r2SCAN meta-GGA run on Ga7PAs2Sb4 (Imm2) finished: lattice constant a = 4.182 Å, lattice constant b = 4.182 Å, lattice constant c = 41.17 Å